8H-ZnS (P63mc) | GW (G₀W₀@r²SCAN) | calculated smallest direct gap: 3.70 eV | QP weight at the VBM: 0.78 | CBM quasiparticle weight Z: 0.81 | calculated Eg^SOC: 3.68 eV | calculated smallest direct gap including spin–orbit coupling (SOC): 3.68 eV [expt.: band gap = 3.83 eV (8H)]
barium iron oxide Ba₃FeO₅ (Fmmm, No. 69) | r²SCAN+U | Fermi-level DOS projected onto Ba 5d orbitals (per eV per Ba atom): 0.033 | Fermi-level DOS projected onto Fe 3d orbitals (per eV per Fe atom): 0.41 | Fermi-level DOS projected onto O 2p orbitals (per eV per O atom): 0.37
cesium aluminum fluoride CsAlF₄ (P-62m, No. 189) | HSE06 hybrid DFT | calculated smallest direct gap: 9.38 eV | calculated Eg^SOC: 9.32 eV
ScIrAl₂ intermetallic (Cmcm, No. 63) | r2SCAN meta-GGA | Sc 3d orbital occupancy per atom: 1.7 | centre of gravity of the occupied Sc 3d states with respect to the Fermi energy: -2.22 eV | Ir 5d orbital occupancy per atom: 8.2 | centre of gravity of the occupied Ir 5d states with respect to the Fermi energy: -3.10 eV | Al 3p orbital occupancy per atom: 2.3 | centre of gravity of the occupied Al 3p states with respect to the Fermi energy: -3.31 eV